Sr2ScTaO6 (space group P4/mmm), +0.5% uniaxial strain along [001]
functional: r²SCAN
volume: 13.4 Å³ per atom